Calculated properties

orthorhombic CoIr2Ni3GeSi5 (Pmm2)
functional: SCAN+rVV10
remark: doubtful: it includes the strain energy of another functional's geometry
energy of mixing from Co3Ni3GeSi5 and Ir3Ni3GeSi5 in the Pmm2 structure: 2.173 meV/atom